First-principles data

DFT (r2SCAN) predicts that Ag4BiP10 (space group R3m) has a mean atomic volume of 20.9 Å³/atom.
DFT (r2SCAN) predicts that Ru$_{3}$IrO$_{8}$ (space group Immm, No. 71) has an ε$_{2}$ at 0.5 eV excluding the intraband (Drude) term of 32, an ε$_{2}$ at 0.75 eV excluding the intraband (Drude) term of 28, an ε$_{2}$ at 1 eV excluding the intraband (Drude) term of 20, an ε$_{2}$ at 1.25 eV excluding the intraband (Drude) term of 19, an ε$_{2}$ at 1.5 eV excluding the intraband (Drude) term of 15 and an ε$_{2}$ at 2 eV excluding the intraband (Drude) term of 7.0.
r2SCAN+rVV10 gives CsCaYI$_{6}$ (space group P$\bar{3}$1c, No. 163) a magnitude of C$_{Q}$(Ca) of 0.163 MHz, a highest ν$_{NQR}$(Ca) of 0.035 MHz, an Y-site V$_{zz}$ of -1.13 ×10²¹ V/m², an EFG asymmetry (Y) of 0.00, an I-site V$_{zz}$ of 11.7 ×10²¹ V/m² and an EFG asymmetry (I) of 0.99.
DFT (r2SCAN) predicts that WNi$_{2}$Rh$_{2}$ (space group C2/m, No. 12) has an ε$_{2}$ at 0.5 eV excluding the intraband (Drude) term of 117, an ε$_{2}$ at 0.75 eV excluding the intraband (Drude) term of 76, an ε$_{2}$ at 1 eV excluding the intraband (Drude) term of 55, an ε$_{2}$ at 1.25 eV excluding the intraband (Drude) term of 44, an ε$_{2}$ at 1.5 eV excluding the intraband (Drude) term of 39 and an ε$_{2}$ at 2 eV excluding the intraband (Drude) term of 36.